Simulation summary

According to TASK, ordered GeSe0.5Te0.5 (space group R3m) has a hole mass (harmonic mean over directions) of 0.448 m_e.

At the r2SCAN level, GaB2P3 (space group P3m1) shows a hole mass (harmonic mean over directions) of 0.278 m_e.

At the r2SCAN level, ordered SrAl1.5Ga0.5S2Se2 (space group Pm) shows a hole mass (harmonic mean over directions) of 0.780 m_e, a highest zone-centre vibration of the computed cell of 480.4 cm⁻¹ and an energy of mixing from SrGa2S2Se2 and SrAl2S2Se2 in the Cccm structure of 0.759 meV/atom.

According to r2SCAN, ordered Al1.5Ga0.5S3 (space group P1) has a hole mass (harmonic mean over directions) of 1.537 m_e, a highest zone-centre vibration of the computed cell of 503.9 cm⁻¹ and an energy of mixing from Ga2S3 and Al2S3 in the Cc structure of 1.682 meV/atom.

According to LDA, SrCaAuSb (space group F-43m) has a hole mass (harmonic mean over directions) of 0.084 m_e.

According to PBEsol+D3(BJ), ordered AlAs0.25Sb0.75 (space group P-4m2) has a hole mass (harmonic mean over directions) of 0.183 m_e.

According to r2SCAN, Cs2SCl4Br2 (space group I4/mmm) has a hole mass (harmonic mean over directions) of 1.994 m_e.

At the TASK level, Fr3AtI2Br3Cl3 (space group Cm) (remark: doubtful) shows a hole mass (harmonic mean over directions) of 1.748 m_e.

According to r2SCAN, Fr2TlScCl6 (space group Fm-3m) has a hole mass (harmonic mean over directions) of 0.725 m_e.

According to PBEsol, AuScO2 (space group R-3m) (remark: doubtful) has a hole mass (harmonic mean over directions) of 0.341 m_e.

According to PBEsol, LaPdAs (space group F-43m) has a hole mass (harmonic mean over directions) of 0.171 m_e, a shear modulus (Hill average) of 25.70 GPa, a Young's modulus (Hill average) of 70.70 GPa, an elastic constant C11 of 145.6 GPa and an elastic constant C12 of 68.88 GPa.

According to LDA, Sr3OS2 (space group P-3m1) has a hole mass (harmonic mean over directions) of 0.550 m_e, a shear modulus (Hill average) of 38.19 GPa, a Young's modulus (Hill average) of 96.42 GPa, an elastic constant C11 of 108.6 GPa and an elastic constant C12 of 47.96 GPa.

At the PBEsol level, HfTa2WO10 (space group P4mm) (remark: doubtful) shows a hole mass (harmonic mean over directions) of 0.594 m_e.

At the PBEsol+D3(BJ) level, SrAgI2Br (space group C2) shows a hole mass (harmonic mean over directions) of 1.601 m_e.

According to LDA, Zn5S2SeTe2 (space group Cm) (remark: doubtful) has a hole mass (harmonic mean over directions) of 0.224 m_e.

At the AK13 level, Ag3SeF (space group R3) shows a hole mass (harmonic mean over directions) of 1.026 m_e.

At the PBEsol level, lithium aluminum selenide (LiAlSe2) (space group P-3m1) shows a hole mass (harmonic mean over directions) of 0.459 m_e, a shear modulus (Hill average) of 33.72 GPa, a Young's modulus (Hill average) of 83.64 GPa, an elastic constant C11 of 127.2 GPa and an elastic constant C12 of 42.63 GPa.

At the v2-sregTM level, CsPdCl3 (space group C2/m) shows a hole mass (harmonic mean over directions) of 3.367 m_e.

At the PBEsol level, InAl2P2Bi (space group I-4m2) shows a hole mass (harmonic mean over directions) of 0.108 m_e, a shear modulus (Hill average) of 32.20 GPa, a Young's modulus (Hill average) of 82.49 GPa, an elastic constant C11 of 115.1 GPa and an elastic constant C12 of 25.92 GPa.

At the PBEsol level, ordered Ba0.2Ca0.8O (space group C2/m) (remark: doubtful) shows a hole mass (harmonic mean over directions) of 1.009 m_e.

At the SOGGA level, ordered Sr0.5Ca0.5ZnCl4 (space group I-4) shows a hole mass (harmonic mean over directions) of 1.470 m_e and an energy of mixing from SrZnCl4 and CaZnCl4 in the I41/a structure of 2.774 meV/atom.

According to GAM, ordered CuIn0.5Al0.5Se0.5S1.5 (space group P1) has a hole mass (harmonic mean over directions) of 0.693 m_e.

According to r2SCAN+rVV10, ordered Mg0.4Zn0.6S0.6Te0.4 (space group R3m) has a hole mass (harmonic mean over directions) of 0.327 m_e.

According to HLE16, Rb2AlH5 (space group P4/mmm) has a hole mass (harmonic mean over directions) of 1.509 m_e.

At the HSE06 level, ordered Hf0.75Zr0.25IrAs (space group P-43m) shows a hole mass (harmonic mean over directions) of 0.168 m_e and an energy of mixing from ZrIrAs and HfIrAs in the F-43m structure of -1.147 meV/atom.

According to LDA, Mg4Hg2Te3S3 (space group P1) has a hole mass (harmonic mean over directions) of 0.348 m_e.

According to optB88-vdW, ScInS2 (space group R-3m) has a hole mass (harmonic mean over directions) of 0.296 m_e, a shear modulus (Hill average) of 29.54 GPa, a Young's modulus (Hill average) of 74.71 GPa, an elastic constant C11 of 99.02 GPa and an elastic constant C12 of 26.54 GPa.

At the r2SCAN+D3(BJ) level, CsRbLi2ZrSe4 (space group P2) shows a hole mass (harmonic mean over directions) of 1.007 m_e.

At the r2SCAN+D3(BJ) level, Na2YGaS4 (space group I-4) (remark: doubtful: it relaxed to a cell whose proportions differ from the given one's by over 8%) shows a hole mass (harmonic mean over directions) of 2.201 m_e.

At the PBEsol level, CaHgZn2Te4 (space group I-4) shows a hole mass (harmonic mean over directions) of 0.277 m_e, a shear modulus (Hill average) of 9.42 GPa, a Young's modulus (Hill average) of 26.21 GPa, an elastic constant C11 of 51.73 GPa and an elastic constant C12 of 37.10 GPa.

At the WC level, Ba4S3Se (space group Pm-3m) shows a hole mass (harmonic mean over directions) of 0.528 m_e.

At the HSE12 level, ordered Cd2Sn0.5Ge0.5O4 (space group C2/m) (remark: doubtful) shows a hole mass (harmonic mean over directions) of 1.515 m_e.